compound; symmetry; system; method; remark; me* [m_0]
orthorhombic silver aluminium diselenide; Pna21; -; r2SCAN+SOC; -; 0.16
monoclinic ordered WS1.5Te0.5; C2/m; -; r2SCAN+D3(BJ); -; 0.56
Tl5Br4I; I4/mmm; -; r2SCAN; -; 0.35
delafossite AgInO2; R-3m; -; PBEsol; doubtful: the gap is so narrow that the bands may be inverted; 0.30
tetragonal BeCdSi2P4; I-4; -; LDA; -; 0.33
monoclinic Li2Ga2SeS3; C2; -; PBEsol; -; 0.30
monoclinic ZnGa2Se3Te; C2; -; r2SCAN; -; 0.17
InAl4P3Sb2; R3m; -; r2SCAN; -; 0.38
MgZn5O6; C2/m; -; PBEsol; -; 0.21
MgCd3Te3Se; R3m; -; HLE17; -; 0.16
SiC; R3m; sheet, 1 layer; rVV10; doubtful; 0.39
NbSe2Cl2; P-1; -; r2SCAN+D3(BJ); doubtful; 1.23